Simulation summary

PBEsol gives Cs2CuMnI2Cl4 (space group Fmmm) (remark: doubtful: the cell and its end members may not have kept one structure) a mixing energy relative to Cs2CuMnCl6 and Cs2CuMnI6 in the I4/mmm structure of 29.05 meV per atom.